{"formula": "BaAlBi2", "sg": "No. 63", "xc": "r2SCAN+rVV10", "mean energy of the filled bismuth 6p states measured from the Fermi level [eV]": -2.58}
{"formula": "CrSnSe2", "sg": "No. 166", "xc": "DFT (r2SCAN)", "mean energy of the filled selenium 4p states measured from the Fermi level [eV]": -3.00}
{"formula": "AuNpI6", "sg": "No. 12", "xc": "r2SCAN+rVV10", "mean energy of the filled iodine 5p states measured from the Fermi level [eV]": -2.32}
{"formula": "Y6C2Bi3", "sg": "No. 139", "xc": "r2SCAN+rVV10", "mean energy of the filled bismuth 6p states measured from the Fermi level [eV]": -2.97}